Computed values

vdW-DF3-opt2 predicts that a neutral N self-interstitial in zirconium titanium nitride (ZrTiN) (C2/m) (36-atom cell) has a near-Fermi-level density of states (DOS, window half-width ≈ 0.4 eV) of 0.648 states/eV per atom.

HSE gives Ni at the Co position in CoSn$_{2}$ (cobalt distannide) (I4/mcm) (1 in 8) a near-Fermi-level density of states (DOS, window half-width ≈ 0.4 eV) of 0.331 states/eV per atom.